Calculated properties

According to HSE06 (partly with r2SCAN force constants) + T-matrix and Boltzmann transport, O in an interstitial position in 4H-silicon carbide (4H phase, 1 × 10^20 cm^-3 of defects with charge -2, ignoring scattering by free carriers, mean over crystal directions) (remark: the same calculation in r2SCAN missed its lab check on dopants that give free carriers; the defect's scattering is probably a little low) has a 300 K lattice thermal conductivity with phonon MFPs boundary-limited to 20 nm of 27.0 W m-1 K-1, a 300 K lattice thermal conductivity with phonon MFPs boundary-limited to 100 nm of 63.7 W m-1 K-1 and a 300 K lattice thermal conductivity with phonon MFPs boundary-limited to 1000 nm of 139 W m-1 K-1.